Q: What does r2SCAN give for a (110)-oriented AlAu2Ti surface (Fm-3m, cubic) (slab thickness = 9.0 Å)?
A: The density of states within about 0.2 eV of the Fermi level is 0.727 states/eV per atom.

Q: What does HSE06 give for Cu3Ni7 (C2/m, monoclinic)?
A: The density of states within about 0.2 eV of the Fermi level is 0.267 states/eV per atom, the spin polarisation near the Fermi level is -15.84 % and the largest spin moment on one atom is 0.906 μB.

Task: estimate the r2SCAN result for the (001) surface of Ir2Rh (I41/amd) (5.7 Å film).
Answer: density of states within about 0.2 eV of the Fermi level 1.377 states/eV per atom

Task: estimate the TASK result for a (10-10)-oriented AlPtTh surface (P-62m, hexagonal) (slab thickness = 12.5 Å).
Answer: density of states within about 0.2 eV of the Fermi level 0.537 states/eV per atom

Q: What does HISS give for a slab cut parallel to the (11-20) plane of PdMg3 (approximately 12 Å thick, with Au on the outermost Mg sites) (remark: doubtful)?
A: The density of states within about 0.2 eV of the Fermi level is 0.302 states/eV per atom.

Task: estimate the r2SCAN result for a (110)-oriented In4PdY5 surface (P4/mmm, tetragonal) (slab thickness = 7.4 Å).
Answer: density of states within about 0.2 eV of the Fermi level 0.796 states/eV per atom

Q: What does rMS-RPBEl give for TiNi (P21/m, monoclinic)?
A: The density of states within about 0.2 eV of the Fermi level is 0.563 states/eV per atom and the mean Fermi velocity is 2.526 10⁵ m/s.

Q: What does LDA give for Au2Pd (R-3m, rhombohedral)?
A: The density of states within about 0.2 eV of the Fermi level is 0.437 states/eV per atom.

Task: estimate the GAM result for a (100)-oriented CuNiPtTa surface (I-4m2, tetragonal) (slab thickness = 7.5 Å).
Answer: density of states within about 0.2 eV of the Fermi level 0.758 states/eV per atom

Q: What does r2SCAN give for the (010) surface of Ca2AuGa (Amm2) (4.1 Å film) (remark: doubtful)?
A: The density of states within about 0.2 eV of the Fermi level is 0.599 states/eV per atom.

Task: estimate the mBEEF result for a (001)-oriented ULiN2 surface (I41/amd, tetragonal) (slab thickness = 13.8 Å).
Answer: density of states within about 0.2 eV of the Fermi level 0.582 states/eV per atom, spin polarisation near the Fermi level 99.97 % and largest spin moment on one atom 1.285 μB

Task: estimate the HISS result for a (010)-oriented Mo2AsS2 surface (P21/m, monoclinic) (slab thickness = 9.5 Å).
Answer: density of states within about 0.2 eV of the Fermi level 0.231 states/eV per atom

Task: estimate the r2SCAN+rVV10 result for a (001)-oriented Ti5O2 surface (C2/c, monoclinic) (slab thickness = 10.7 Å).
Answer: density of states within about 0.2 eV of the Fermi level 0.739 states/eV per atom

Task: estimate the r2SCAN result for the (100) surface of Ti2Co3Al (Cmmm) (4.1 Å film) (remark: doubtful).
Answer: density of states within about 0.2 eV of the Fermi level 0.798 states/eV per atom, spin polarisation near the Fermi level -17.76 % and largest spin moment on one atom 1.219 μB

Task: estimate the PBEsol result for a slab cut parallel to the (10-10) plane of SnPd2Sc (around 12 Å in thickness, indices relative to the ordered structure's axes, outermost Pd exchanged for Ag).
Answer: density of states within about 0.2 eV of the Fermi level 0.603 states/eV per atom

Task: estimate the HSE06 result for a (11-20)-oriented GaYGe surface (P3m1, trigonal) (slab thickness = 6.2 Å) (remark: doubtful: the cell's symmetry or starting geometry may have kept it from a lower structure).
Answer: density of states within about 0.2 eV of the Fermi level 0.478 states/eV per atom

Q: What does LDA give for a (11-20)-oriented hcp Au surface (slab thickness = 8.6 Å) (remark: doubtful)?
A: The density of states within about 0.2 eV of the Fermi level is 0.223 states/eV per atom.

Q: What does rev-vdW-DF2 give for a two-dimensional structure of ReMo2WSe8 (Pm, monoclinic) (2 layers thick)?
A: The density of states within about 0.2 eV of the Fermi level is 0.493 states/eV per atom.

Task: estimate the PBEsol result for the (10-10) surface of Ru5Ir (P-62m) (16.2 Å film).
Answer: density of states within about 0.2 eV of the Fermi level 1.163 states/eV per atom

Task: estimate the r2SCAN+rVV10 result for AlNbZrC (P-6m2, hexagonal).
Answer: density of states within about 0.2 eV of the Fermi level 0.368 states/eV per atom

Q: What does PBEsol give for a (10-10)-oriented PdRhAs surface (P-62m, hexagonal) (slab thickness = 16.7 Å)?
A: The density of states within about 0.2 eV of the Fermi level is 0.363 states/eV per atom.

Task: estimate the PBEsol result for a slab cut parallel to the (001) plane of Mo2Nb6Hf (around 9 Å in thickness, indices relative to the ordered structure's axes, outermost Nb exchanged for V).
Answer: density of states within about 0.2 eV of the Fermi level 1.208 states/eV per atom

Q: What does r2SCAN give for a (11-20)-oriented PtCo2Ir surface (R-3m, rhombohedral) (slab thickness = 6.6 Å)?
A: The density of states within about 0.2 eV of the Fermi level is 0.735 states/eV per atom, the spin polarisation near the Fermi level is -43.48 % and the largest spin moment on one atom is 2.218 μB.

Task: estimate the TASK result for PtRh3 (P4/mmm, tetragonal).
Answer: density of states within about 0.2 eV of the Fermi level 1.274 states/eV per atom and mean Fermi velocity 4.314 10⁵ m/s